ordered Ba$_{0.25}$Sr$_{0.75}$Mg (Im$\bar{3}$m) by DFT-r2SCAN -> formation energy -0.04 eV/atom